With HSE06, we obtain for orthorhombic lanthanum rhodium oxide (temperature: 300) a component of the lattice thermal conductivity tensor along c at 300 K (DFT-HSE06, BTE) of 6.76 W/m-K. In experiments on it, the thermal conductivity is 1.5 W/(m K) (GdFeO3 type, polycrystal, 300 K).
With HSE06, we obtain for ordered MgTe₀.₅Se₀.₅ (space group R3m) (temperature: 300) a component of the lattice thermal conductivity tensor along c at 300 K (DFT-HSE06, BTE) of 10.82 W/m-K.
With HSE06, we obtain for scheelite-type calcium molybdenum oxide (temperature: 300) a component of the lattice thermal conductivity tensor along c at 300 K (DFT-HSE06, BTE) of 2.67 W/m-K. Experimentally, CaMoO4 (I41/a) has a thermal conductivity of 3.8 W/(m K) (tetragonal, along c, 300 K).
Calculations on niobium(IV) chloride (space group C2/m) (temperature: 300) with HSE06+D3 yield a component of the lattice thermal conductivity tensor along c at 300 K (DFT-HSE06, BTE) of 0.95 W/m-K.
Calculations on ZnCu₂SiTe₂S₂ (space group Fmm2) (temperature: 300) with HSE06 yield a component of the lattice thermal conductivity tensor along c at 300 K (DFT-HSE06, BTE) of 3.67 W/m-K.
Calculations on tilasite (CaMgAsO₄F) (temperature: 300) with HSE06 yield a component of the lattice thermal conductivity tensor along c at 300 K (DFT-HSE06, BTE) of 1.89 W/m-K.
Calculations on behierite (tantalum orthoborate) (temperature: 300) with HSE06 yield a component of the lattice thermal conductivity tensor along c at 300 K (DFT-HSE06, BTE) of 55.93 W/m-K.
Calculations on In₂GeSe (space group I4̄2d) (temperature: 300) with HSE06 yield a component of the lattice thermal conductivity tensor along c at 300 K (DFT-HSE06, BTE) of 5.61 W/m-K.
With HSE06, we obtain for chalcopyrite copper gallium ditelluride (space group I4̄2d) (temperature: 300) a component of the lattice thermal conductivity tensor along c at 300 K (DFT-HSE06, BTE) of 10.26 W/m-K. Experiment gives CuGaTe2 (I-42d) a thermal conductivity of 0.064 W/(cm K) (chalcopyrite).
Calculations on ordered MgSe₀.₅S₀.₅ (space group R3̄m) (temperature: 300) with HSE06 yield a component of the lattice thermal conductivity tensor along c at 300 K (DFT-HSE06, BTE) of 5.10 W/m-K.
With HSE06, we obtain for Cu2MgSiTe4 (space group I-42m) (temperature: 300) a component of the lattice thermal conductivity tensor along c at 300 K (DFT-HSE06, BTE) of 4.82 W/m-K.
With HSE06, we obtain for TiSe₂O₆ (space group P2₁/c) (temperature: 300) a component of the lattice thermal conductivity tensor along c at 300 K (DFT-HSE06, BTE) of 2.49 W/m-K.